DFT results

HfZrO4 in C2/m, sheet, 1 layer by rev-vdW-DF2 => conduction band minimum below the vacuum level 3.7 eV
BiSbS2Br2 in Pmn21 by PBE+D4 => hole effective mass (harmonic mean over directions) 0.836 mₑ
C1 N1 Nb2 (11-20) surface in R-3m, #166, 4.7 Å thick by GGA-PBEsol => workfunction 4.1 eV
Ge1 Si2 Sn1 in Pmm2, #25, neutral Si vacancy (next to 2 Si and 2 Sn), +2% biaxial strain in the (001) plane ({001} in the parent tetragonal cell), 32-atom supercell, referenced to the pure elements by revTPSS (remark: doubtful: it includes the strain energy of another functional's geometry) => E_f 1.8 eV